formula; symmetry; theory; magnetic moment [μB per atom]
KHgAu(CN)3; C2/m; r2SCAN+rVV10; 0.0